Calculated properties

Task: estimate the hybrid DFT (HSE06) result for a V_O–2H complex near the Al2O3/Ga-terminated GaAs(001) interface (0.1 Å into the amorphous Al2O3 from interface 1, the upper cation-terminated (001) face of GaAs against Al2O3) (remark: one site in one model; includes a wider rearrangement of the stack; a lower structure may be missing; the passivant doesn't stay bonded at the defect; not checked against measurements).
Answer: binding energy (positive if bound) relative to 2 separate atoms of interstitial H 5.5 Å into the amorphous Al2O3 (Fermi level at the VBM of GaAs) -0.49 eV